Computed values

Nb4NiInC2 in P-6m2, neutral Nb interstitial, 32-atom cell, from the pure elements by r2SCAN+rVV10 → E_f 7.7 eV
MgSc2InN in P4/mmm, no. 123, neutral In vacancy, 30-atom cell, chemical potentials of the pure elements by r2SCAN → E_f 3.5 eV
Ta5MoN6 in P31m, no. 157, neutral H interstitial defect, 36-atom cell, chemical potentials of the pure elements by r2SCAN → E_f 1.1 eV
YRuZn2 in I4/mmm, no. 139, neutral Ru vacancy, 32-atom cell, chemical potentials of the pure elements by optPBE-vdW (remark: doubtful: it includes the strain energy of another functional's geometry) → E_f 1.1 eV
Zr2Cu2Si2AsP in P4mm, no. 99, neutral P vacancy, 32-atom cell, chemical potentials of the pure elements by PBEsol → E_f 2.5 eV
URhSn in P-62m, no. 189, neutral Sn vacancy, 27-atom cell, chemical potentials of the pure elements by PBEsol → E_f 2.6 eV
Rh2InSi in P4/mmm, no. 123, neutral Si-on-In antisite defect, 32-atom cell, chemical potentials of the pure elements by r2SCAN → E_f 1.0 eV
IrAgCu6 in P4/mmm, no. 123, neutral Cu-on-Ir antisite defect, 32-atom cell, chemical potentials of the pure elements by r2SCAN → E_f -0.5 eV